{"formula": "BrClCsKO8", "sg": "R3m", "xc": "WC", "remark": "doubtful: it includes the strain energy of another functional's geometry", "energy of mixing from CsKO8Cl2 and CsKO8Br2 in the R-3m structure [meV/atom]": 1.226}